Sn3SiS4Se4 in P2/m, (100) biaxial strain, ε_∥ = +1.5%, ε_⊥ = 0 by r2SCAN+D3(BJ) → hole effective mass (harmonic mean over directions) 1.174 m_0, E_strained − E_unstrained 5.238 meV atom⁻¹, mean in-plane stress σ_∥ (positive = tensile) 2.356 GPa
SnCd3S4 in Pm by LDA → enthalpy of formation -0.63 eV atom⁻¹
C4H5N3O2 in P1 by EV93 → hole effective mass (harmonic mean over directions) 1.935 m_0
SO3 in P2_1/c by mBEEF → E_onset (α = 10 μm⁻¹) 7.126 eV, optical reflectivity at a wavelength of 589 nm 6.580 %, 589 nm refractive index 1.690, extinction coefficient at 589 nm 0.000, 193 nm refractive index 2.013, extinction coefficient at 193 nm 0.001